## AlB2-type YB2, at 8 GPa
PBEsol results
ΔV/V_0: -4.172 %

## AlB2-type ScB2 in P6/mmm, #191, at 1.5 GPa
PBEsol results
ΔV/V_0: -0.738 %

## ZrNCl in R-3m, at 1.5 GPa
PBE+D3(BJ) results
ΔV/V_0: -2.999 %

## hcp Cd in P63/mmc, at 3 GPa
PBEsol results
ΔV/V_0: -4.200 %

## ω-Ti, at 8 GPa
PBEsol results
ΔV/V_0: -5.846 %

## 3R-GaCuO2, at 5 GPa
PBEsol results
ΔV/V_0: -2.917 %

## gamma-CuTi in P4/nmm, #129, at 4.5 GPa
PBEsol results
ΔV/V_0: -2.838 %

## hcp Y in P6_3/mmc, #194, at 2 GPa
PBEsol results
ΔV/V_0: -4.450 %

## epsilon-TiH2 in I4/mmm, #139, at 5 GPa
PBEsol results
ΔV/V_0: -3.110 %

## epsilon-TaN in P-62m, #189, at 6 GPa
PBEsol results
ΔV/V_0: -1.744 %

## rorisite (CaFCl), at 2 GPa
PBEsol results
ΔV/V_0: -3.064 %

## rhombohedral AlLaO3 in R-3c, #167, at 6 GPa
r2SCAN results
ΔV/V_0: -2.760 %

## hexagonal diamond Si in P6_3/mmc, #194, at 8 GPa
PBEsol results
ΔV/V_0: -7.049 %

## rutile IrO2, at 3 GPa
PBEsol results
ΔV/V_0: -0.999 %

## AlB2-type MgB2 in P6/mmm, #191, at 20 GPa
PBEsol results
ΔV/V_0: -10.54 %

## D022 Al3Ti, at 9 GPa
PBEsol results
ΔV/V_0: -6.768 %

## gamma AlTi, at 4 GPa
PBEsol results
ΔV/V_0: -3.077 %

## NiAs-type CuSn, at 2 GPa
PBEsol results
ΔV/V_0: -2.016 %

## tetragonal ZnLiPS4 in I-4, #82, at 3 GPa
PBEsol results
ΔV/V_0: -7.705 %

## HfSiC2 in P3m1, at 2 GPa
PBEsol results
ΔV/V_0: -1.124 %

## D019 AlTi3, at 3 GPa
PBEsol results
ΔV/V_0: -2.331 %

## ZrSiC2 in R3m, at 20 GPa
r2SCAN results
ΔV/V_0: -9.595 %

## trigonal GaBP2 in P3m1, #156, at 6 GPa
PBEsol results
ΔV/V_0: -4.793 %

## rutile-type MgH2, at 2.5 GPa
PBEsol results
ΔV/V_0: -4.474 %